Task: estimate the WC result for cubic PbNiScLi [F-43m].
Answer: lowest optical phonon at the zone centre (negative if imaginary) 156.8 cm⁻¹

Task: estimate the PBEsol result for tetragonal AgCu8 [I4/mmm].
Answer: energy of formation 0.0 eV/atom

Task: estimate the PBEsol result for monoclinic ZrCs2Cl4Br2 [C2/m].
Answer: elastic Debye temperature 124.9 K

Q: What does mBEEF give for ZnRhF6 [R-3]?
A: The largest spin moment on one atom is 0.741 μB.

Task: estimate the r2SCAN result for tetragonal ordered Cd0.2Zn0.8Te0.8S0.2 [I-4].
Answer: hole mass (harmonic mean over directions) 0.275 m_e

Task: estimate the HSE06 result for rhombohedral CdPb3S2Se2 [R3m] (uniaxial strain ε = -4.5% along [11-20]) (remark: without LO-TO splitting).
Answer: top optical phonon 252 cm-1

Task: estimate the PBEsol result for orthorhombic ZnCaO2 [Pnma].
Answer: shear modulus (Hill average) 61.45 GPa, Young's modulus (Hill average) 156.0 GPa, highest zone-centre vibration of the computed cell 611.1 cm⁻¹, Poisson's ratio (Hill average) 0.269, longitudinal speed of sound in a polycrystal 6.325 km/s and transverse speed of sound in a polycrystal 3.555 km/s

Q: What does r2SCANh+SOC give for hexagonal BaGa2O4 (barium gallate) [P6322] (in the unit cell of BaAl2O4)?
A: The calculated smallest direct gap is 4.574 eV.

Task: estimate the PBEsol result for hexagonal Cu2Sr [P6/mmm] (remark: without LO-TO splitting).
Answer: top optical phonon 191 cm-1

Q: What does PBEsol give for orthorhombic AlTa3Zr2 [Cmmm]?
A: The volume is 19 Å³/atom.

Task: estimate the r2SCAN result for tetragonal Zn2MgO3 [I-4m2] ((001) plane strained biaxially by +1%).
Answer: strain normal to the (001) plane -1.615 %

Q: What does SCAN give for MgCdZn4Se4STe [P1] (remark: doubtful: it includes the strain energy of another functional's geometry)?
A: The energy of mixing from Mg2Zn4Se4STe and Cd2Zn4Se4STe in the P1 structure is 3.909 meV/atom.

Task: estimate the PET-OMAD-S (machine-learned potential) result for triclinic MoNbW8 [P-1] ((001) plane strained biaxially by -4.5%).
Answer: lowest optical phonon at the zone centre (negative if imaginary) 137.5 cm⁻¹

Q: What does r2SCAN give for trigonal Ga2Cu2TiMg [P-3m1]?
A: The density is 6.204 g/cm³, the mean distance to the nearest neighbour is 2.556 Å, the lattice constant a is 4.181 Å, the lattice constant c is 5.989 Å and the mean distance from the Ti site to its 14 nearest neighbours is 2.790 Å.

Q: What does PBEsol+DMFT give for Nb4Se3S5 [Cm]?
A: The largest lasting moment of a d shell in the paramagnet is 0.191 μB, the largest instantaneous moment of a d shell is 1.696 μB and the mass enhancement of the quasiparticles is 1.126.

Q: What does MGGAC give for ZrCuSn [P63mc] (+0.5% biaxial strain in the (0001) plane)?
A: The density of states within about 0.2 eV of the Fermi level is 0.347 states/eV per atom.

Q: What does PBEsol give for tetragonal CuK4RbO2Te [P4/mmm] (in the unit cell of RbK4CuO2Se) (remark: doubtful)?
A: The static permittivity is 7.

Task: estimate the PBEsol result for KAgH3 [I4/mmm].
Answer: shear modulus (Hill average) 13.98 GPa, Young's modulus (Hill average) 33.61 GPa, elastic constant C11 49.20 GPa, elastic constant C12 3.99 GPa, elastic constant C13 8.47 GPa and elastic constant C33 30.93 GPa

Task: estimate the PBEsol result for KBaP [F-43m].
Answer: bulk modulus 27 GPa

Task: estimate the PBE0-1/3 result for tetragonal ordered Cs1.5Rb0.5S [P-4m2] (P = 0.5 GPa).
Answer: calculated smallest direct gap 4.160 eV

Q: What does PBEsol give for orthorhombic SnCaSSe [Pmm2]?
A: The energy of formation is -1.3 eV/atom.

Task: estimate the HSE06 result for cubic InRhNiHf [F-43m] (in the unit cell of HfRuRhIn).
Answer: net moment 0.1 μB/atom

Q: What does r2SCAN+rVV10 give for orthorhombic ordered Sr0.5Ca0.5Mn2Ge2 [Cmmm]?
A: The density of states within about 0.2 eV of the Fermi level is 0.360 states/eV per atom, the spin polarisation near the Fermi level is 23.12 % and the largest spin moment on one atom is 3.960 μB.

Task: estimate the rMS-RPBEl result for tetragonal NiPdGe [P4/nmm] (+1% [001] uniaxial strain, lateral dimensions fixed).
Answer: density of states within about 0.2 eV of the Fermi level 0.176 states/eV per atom, energy relative to the unstrained cell 1.363 meV/atom and uniaxial stress, positive in tension 2.828 GPa

Task: estimate the r2SCAN0 result for orthorhombic Sb2Te5 [Fdd2] (remark: doubtful: it relaxed to a cell whose proportions differ from the given one's by over 8%).
Answer: volume 45 Å³/atom

Q: What does r2SCAN+D3(BJ)-ATM give for triclinic Ca2V2O7 (calcium pyrovanadate) [P-1]?
A: The mean electronic relative permittivity is 3.776 and the long-wavelength refractive index (mean over directions) is 1.943.

Task: estimate the rSCAN result for LaFClI [R3m] (remark: doubtful: it includes the strain energy of another functional's geometry).
Answer: energy of formation -3.1 eV/atom

Q: What does r2SCAN+D4 give for trigonal ZnCdMgO3 [P-3m1] (uniaxial strain ε = -3% along [0001])?
A: The volume is 10 Å³/atom.

Q: What does r2SCAN+D3(BJ)+SOC give for Al5N2As3 [Cm]?
A: The density of states within about 0.2 eV of the Fermi level is 0.020 states/eV per atom.

Task: estimate the HISS result for trigonal InSrGeH [P3m1] (remark: without LO-TO splitting).
Answer: top optical phonon 1127 cm-1

Q: What does r2SCAN give for rhombohedral LuNaTe2 [R-3m]?
A: The density is 6.138 g/cm³, the mean distance to the nearest neighbour is 3.086 Å, the lattice constant a is 4.347 Å, the lattice constant c is 22.48 Å and the mean distance from the Na site to its 6 nearest neighbours is 3.230 Å.

Q: What does r2SCAN+D3(BJ) give for trigonal Ir4SO3Cl4 [P3m1]?
A: The volume is 16 Å³/atom.